DFT results

P_Ge at the a-Ti0.50(Si,Ge)0.50/Si0.5Ge0.5 contact (plane 3, site 4, 2 Ge + 2 Si neighbours, sample 1) / r2SCAN (VASP, relaxed, k points: 4) / segregation energy with respect to a bulk site: -0.282 eV / ΦBn shift: -0.432 eV / volume increase due to the dopant: -2.18 Å3
Ga for Si in plane 1 (site 2, with 1 Ti, 1 Ge and 3 Si as neighbours) at a contact of amorphous Ti0.50(Si,Ge)0.50 on Si0.5Ge0.5, wide sample 9 / HSE06+SOC / segregation energy with respect to a bulk site: -0.831 eV / ΦBn shift: 0.0268 eV
Ga substituting for Si in plane 5 (site 1, 4 Si neighbors) at the a-Ti0.50Si0.50/Si interface, sample 1 / PET-MAD (a learned potential, unrelaxed) / segregation energy with respect to a bulk site: -0.0359 eV
S for Si in the film (site 15, with 6 Ti and 2 Si as neighbours) at a contact of amorphous Ti0.50Si0.50 on Si, wide sample 8 / r2SCAN (VASP, relaxed, force limit: 0.01) / segregation energy with respect to a bulk site: -1.84 eV / ΦBn shift: 0.0167 eV / volume increase due to the dopant: 3.96 Å3
In for Si in plane 2 (site 2, with 4 Si as neighbours) at a contact of amorphous Ti0.50Si0.50 on Si, wide sample 4 / PET-MAD (a learned potential, unrelaxed) / segregation energy with respect to a bulk site: -0.972 eV
substitutional As on Si site 3 (1 Ti, 1 Ge and 2 Si neighbors) in plane 1 of the amorphous Ti0.50(Si,Ge)0.50/Si0.5Ge0.5 interface (sample 1) / r2SCAN (VASP, relaxed) / segregation energy with respect to a bulk site: -1.06 eV / ΦBn shift: -0.291 eV / volume increase due to the dopant: 4.00 Å3
sample 14 of the Si/amorphous Ti0.50Si0.50 junction with Si replaced by As at site 10 of the film (neighbour shell of 6 Ti and 3 Si) / PET-MAD (a learned potential, unrelaxed) / segregation energy with respect to a bulk site: 0.119 eV
Se for Si in plane 1 (site 1, with 1 Mo and 4 Si as neighbours) at a contact of amorphous Mo0.33Si0.67 on Si, sample 1 / HSE06+SOC / segregation energy with respect to a bulk site: -1.64 eV / ΦBn shift: 0.268 eV